Formula, Space group, Case, Functional, Remark, Result, lab value
"Si: the Si(001) surface with 3 O and 2 Si added, structure 54fbbe", -, -, our DFT code (PBEsol), -, total energy change from the initial state -2.26 eV, -
"GaAs:Be (N_Be = 10^20.4 cm⁻³, T_growth = 900 °C, anion share = 0.5)", -, -, VASP (PBEsol with hybrid band edges), -, common logarithm of the number of holes per cubic centimeter 20.17; acceptor energy level 0.0202 eV; log10 dopant solubility [cm^-3] 20.20; supersaturation (μ − μ_sat) 0.0495 eV, -
CeBe2N2, #139, "(001) surface, a different cut", r2SCAN meta-GGA, -, E_surf 1.90 J m-2, -
Hg2GeO4, #68, -, r2SCAN+rVV10, -, ΔHf -1.00 eV/atom, -
AcSi2P2N7, #31, (110) surface, r2SCAN meta-GGA, -, E_surf 2.07 J m-2, -
LuScO2Cl2, #10, -, r2SCAN meta-GGA, -, calculated Eg 4.25 eV, -
NbSiSb, #129, -, r2SCAN+rVV10, -, ΔHf -0.49 eV/atom, -
LuTeCl, #12, -, vdW-DF-cx, -, calculated Eg 1.50 eV, -
TlSbF8, #2, -, HSE06 hybrid DFT, -, calculated minimum direct band gap 5.18 eV, -
PdF2-type magnesium difluoride, -, -, TASK, -, calculated difference between the minimum direct gap and the fundamental gap with the TASK functional 0.00 eV, -
InBr (indium monobromide), #63, (111) surface, r2SCAN+rVV10, -, E_surf 0.21 J m-2, -
CsRu2Se2, #139, "(001) surface, a different cut", GGA-PBE, -, E_surf 0.39 J m-2, -
MgGa2Se4, I-42m, -, r2SCAN+rVV10, -, mean atomic volume 24.9 Å³/atom, -
GaNbN2, #160, -, HSE06+D3, -, calculated minimum direct band gap 1.88 eV; ρ_calc 7.42 g/cm^3; decomposition energy (negative if stable) 323 meV per atom, -
Rb6B16N16Te3, P312, -, HSE06 hybrid DFT, -, calculated minimum direct band gap 2.40 eV, -
sulvanite-type copper tantalum telluride, -, -, r2SCAN+rVV10, -, total magnetic moment per atom 0.00 Bohr magnetons per atom, -
"AlIn3As4 on AlIn3As4 at +0.25% strain, cation first, with Ge–Ge pairs", -, -, our DFT code (LDA), positive if it keeps its carrier in the second material, valence-band discontinuity ΔEV 0.326 eV; conduction band edge discontinuity at the interface -0.326 eV, -
HfSn2S6, P-3m1, -, an optimally tuned hybrid with spin-orbit coupling, -, calculated Eg 2.29 eV, -
Sc2GeBr2, #166, -, r2SCAN+rVV10, -, ρ_calc 4.36 g/cm^3; decomposition energy (negative if stable) -40 meV per atom; cohesive energy Ec 4.62 eV/atom, -
WAs, #129, (001) surface, GGA-PBE, -, E_surf 0.35 J m-2, -
ATO-type SiO2 at 203 K and 6 bar, -, -, PBE-D3(BJ), -, energy relative to quartz 8.5 kJ/mol per T, -
LaCoGe, P4/nmm, -, r2SCAN meta-GGA, -, max. atomic moment 1.48 Bohr magnetons; Js 0.00 T; modulus of the electron spin polarization P(EF) 0.0 %, -
WP2, Cmc21, (061) surface, r2SCAN+rVV10, -, E_surf 2.11 J m-2, -
ThN2H2, P21/m, -, r2SCAN+rVV10, -, ρ_calc 7.79 g/cm^3; decomposition energy (negative if stable) -15 meV per atom; cohesive energy Ec 5.22 eV/atom, "ThN2H2 (R-3m): density 6.97 g/cm³ (powder, directly measured, not X-ray)"
double perovskite strontium aluminum tantalate, -, -, r2SCAN meta-GGA, -, clamped-ion dielectric permittivity ε(∞) 4.02; frequency of the lowest Γ-point optical mode 47 cm-1; highest Γ-point phonon frequency including LO–TO splitting 868 cm-1, -
CsAgAu2S2, #12, -, r2SCAN+rVV10, -, ΔHf -0.52 eV/atom, -
CoAlO3, #148, "ion: Cu, by: interstitial, directions: 1", "r2SCAN+U (on a learned potential's structures, which DFT didn't relax again where its forces were small, with any size correction from that potential's own relaxations)", -, migration energy of interstitial copper 3.39 eV, -
LaAuGe, #186, (0001) surface, GGA-PBE, -, E_surf 1.11 J m-2, -
"CuI:Se (N_Se = 10^15 cm⁻³, T_growth = 250 °C, anion share = 0.85)", -, -, VASP (PBEsol with hybrid band edges), -, common logarithm of the number of holes per cubic centimeter 18.97; log₁₀ of the charge carried by compensating defects in e per cm³ 16.99; supersaturation (μ − μ_sat) -0.0612 eV, -
LaP2 (lanthanum diphosphide), #14, -, r2SCAN+rVV10, -, ρ_calc 4.89 g/cm^3; decomposition energy (negative if stable) 9 meV per atom; cohesive energy Ec 5.05 eV/atom, "LaP2 (high-temperature LaAs2 type, Cc): density 4.86 g/cm³ (single crystal)"
"diamond (C), doped with 10^19.4 cm⁻³ B, grown at 1700 °C with 10^−3 bar of hydrogen, annealed at 575 °C", -, -, "HSE (25% exact exchange, 33% in cubic BN) defect energies in mass action", "hydrogen from H2 or its compound with the anion, whichever gives it the lower chemical potential; in holes, at the solubility limit", common logarithm of the doping limit per cubic centimetre 18.43, -
Lu3SbSe6, #15, (010) surface, r2SCAN+rVV10, -, E_surf 0.29 J m-2, -